Computed values

Crystal, Case, Theory, Remark, Result
Br-Si(100)(2×1) with one Si-Br bond on each dimer atom, "one impact of a neutral 50 eV Ar atom, θ = 0°, impact point 0.1 Å from the uppermost Si atom, impact parameter 0.77 Å to an Br at +2.1 Å and 0.10 Å to an Si at 0 Å relative to the top, Ts = 0 K", r2SCAN, "not checked against measurements; not converged with the k-mesh; one trajectory, not a mean", lasting change in total energy on going from the undisturbed target and free incident particle to the relaxed target plus any departed particles at rest 13.50 eV
"bare α-quartz SiO2(0001), closed by siloxane bridges", "one impact of a neutral 50 eV Ar atom, incident along the normal, on a line that passes 1.66 Å from O at the top and 1.59 Å from O 0.2 Å below the top, slab at 0 K", RPBE on r²SCAN geometries, "not checked against measurements; a longer run might end differently; one trajectory, not a mean", "ΔE_final of the relaxed Ar-holding slab and everything that left it, at rest, relative to the untouched slab plus free Ar 3.03 eV"